[LDA] Heusler MgNi2In: density of states within about 0.2 eV of the Fermi level = 0.589 states/eV per atom, mean Fermi velocity = 5.811 10⁵ m/s
[LDA] intermetallic Ca2Zn3 (Immm, No. 71): volume = 20.8 Å³/atom
[PBEsol] NaLaAuP (sodium lanthanum gold phosphide) (F-43m, No. 216) (remark: doubtful): mean electronic relative permittivity = 34.27, mean lattice thermal conductivity at 300 K = 0.957 W/(m K), mean lattice thermal conductivity at 300 K with a single isotope of each element = 0.957 W/(m K), long-wavelength refractive index (mean over directions) = 5.854
[r²SCAN] Sr2CaI6 (strontium calcium iodide) (P-62m, No. 189): volume = 37.1 Å³/atom
[r²SCAN+D3(BJ)-ATM] Cs4Rb2OTe2 (C2/m, No. 12): highest zone-centre vibration of the computed cell = 241.8 cm⁻¹, energy of mixing from Cs6OTe2 and Rb6OTe2 in the P-3m1 structure = 5.814 meV/atom
[r²SCAN] Cu2ZnSnS2Te2 (Fmm2, No. 42), under an applied pressure of 4 GPa: volume = 22.7 Å³/atom
[WC] intermetallic RuGa2 (Fddd, No. 70), under an applied pressure of 3 GPa (remark: doubtful: the gap is so narrow that the bands may be crossed or inverted): calculated smallest direct gap = 0.978 eV
[r²SCAN+D3(BJ)] BiSbAs2 (R3m, No. 160), under uniaxial strain of +0.5% in the [1-100] direction (remark: without LO-TO splitting): highest zone-center phonon frequency = 218 cm-1
[HSE12s] In3B4P4As3 (R3m, No. 160): density of states within about 0.4 eV of the Fermi level = 0.206 states/eV per atom
[LDA] NiO (nickel oxide) (Cmcm, No. 63): net magnetic moment = 0.00 μB/atom
[PBE0] Ga3Al2P3Sb2 (Imm2, No. 44): calculated smallest direct gap = 1.787 eV
[HSEsol] CaZr2TeO8 (Cmmm), +3% biaxial strain in the (001) plane: calculated smallest direct gap = 4.154 eV, energy relative to the unstrained cell = 22.95 meV/atom, mean in-plane stress, positive in tension = 9.438 GPa